Crystal; Symmetry; Case; Functional; Computed minimum direct energy gap [eV]
cubic Ag2LiScCl6; Fm-3m; at 6 GPa; HSE06; 3.157